DFT results

formula  space group  method  result
PH4I  P4/nmm  r2SCAN+rVV10  mean atoms-in-molecules (AIM) charge on P 2.54 e; mean atoms-in-molecules (AIM) charge on H -0.47 e; mean atoms-in-molecules (AIM) charge on I -0.64 e
SrSnGe  P63/mmc  DFT (r2SCAN)  mean atoms-in-molecules (AIM) charge on Sr 1.37 e; mean atoms-in-molecules (AIM) charge on Sn -0.47 e; mean atoms-in-molecules (AIM) charge on Ge -0.89 e